two-atom system of uncharged In and Lu in free space, ΔE = E_pair − ΣE_atom, lowest electronic state identified
functional: scalar-relativistic ωB97M-V
remark: not checked against measurements
energy relative to the separated atoms at R = 1.5 Å: 34.12 eV
energy relative to the separated atoms at R = 1.6 Å: 23.32 eV
energy relative to the separated atoms at R = 1.8 Å: 10.79 eV
energy relative to the separated atoms at R = 2 Å: 4.623 eV
energy relative to the separated atoms at R = 2.2 Å: 1.451 eV
energy relative to the separated atoms at R = 2.4 Å: -0.166 eV

two-atom system of uncharged Zn and As in free space, ΔE = E_pair − ΣE_atom, lowest electronic state identified
functional: scalar-relativistic r²SCAN
remark: not checked against measurements
energy relative to the separated atoms at R = 2 Å: 0.345 eV
energy relative to the separated atoms at R = 2.2 Å: -0.213 eV
energy relative to the separated atoms at R = 2.4 Å: -0.470 eV

two-atom system of uncharged Fe and Co in free space, ΔE = E_pair − ΣE_atom, lowest electronic state identified
functional: scalar-relativistic PBE0
remark: not checked against measurements
energy relative to the separated atoms at R = 0.6 Å: 574.0 eV
energy relative to the separated atoms at R = 0.7 Å: 312.7 eV
energy relative to the separated atoms at R = 0.8 Å: 179.2 eV
energy relative to the separated atoms at R = 0.9 Å: 103.8 eV
energy relative to the separated atoms at R = 1 Å: 59.77 eV
energy relative to the separated atoms at R = 1.1 Å: 34.54 eV

an isolated pair of neutral Ca and Re atoms, lowest electronic state found, relative to the separate atoms
functional: scalar-relativistic Hartree-Fock
remark: not checked against measurements
energy relative to the separated atoms at R = 0.7 Å: 641.4 eV
energy relative to the separated atoms at R = 0.8 Å: 382.4 eV
energy relative to the separated atoms at R = 0.9 Å: 234.0 eV

two-atom system of uncharged C and Au in free space, ΔE = E_pair − ΣE_atom, lowest electronic state identified
functional: scalar-relativistic ωB97M-V
remark: not checked against measurements
energy relative to the separated atoms at R = 1.1 Å: 26.04 eV
energy relative to the separated atoms at R = 1.2 Å: 14.13 eV
energy relative to the separated atoms at R = 1.3 Å: 6.859 eV
energy relative to the separated atoms at R = 1.4 Å: 2.467 eV
energy relative to the separated atoms at R = 1.5 Å: -0.111 eV
energy relative to the separated atoms at R = 1.6 Å: -1.545 eV

two-atom system of uncharged Mg and V in free space, ΔE = E_pair − ΣE_atom, lowest electronic state identified
functional: scalar-relativistic Hartree-Fock
remark: not checked against measurements
energy relative to the separated atoms at R = 1 Å: 67.20 eV
energy relative to the separated atoms at R = 1.1 Å: 44.16 eV
energy relative to the separated atoms at R = 1.2 Å: 29.66 eV
energy relative to the separated atoms at R = 1.3 Å: 20.64 eV
energy relative to the separated atoms at R = 1.4 Å: 14.96 eV
energy relative to the separated atoms at R = 1.5 Å: 11.20 eV

an isolated pair of neutral Li and Na atoms, lowest electronic state found, relative to the separate atoms
functional: scalar-relativistic MP2
remark: not checked against measurements
energy relative to the separated atoms at R = 2 Å: 0.319 eV
energy relative to the separated atoms at R = 2.2 Å: -0.119 eV
energy relative to the separated atoms at R = 2.4 Å: -0.399 eV

an isolated pair of neutral Te and Bi atoms, lowest electronic state found, relative to the separate atoms
functional: scalar-relativistic ωB97M-V
remark: not checked against measurements
energy relative to the separated atoms at R = 0.4 Å: 9208.7 eV
energy relative to the separated atoms at R = 0.45 Å: 6486.6 eV
energy relative to the separated atoms at R = 0.5 Å: 4730.9 eV
energy relative to the separated atoms at R = 0.6 Å: 2671.4 eV
energy relative to the separated atoms at R = 0.7 Å: 1562.9 eV
energy relative to the separated atoms at R = 0.8 Å: 959.3 eV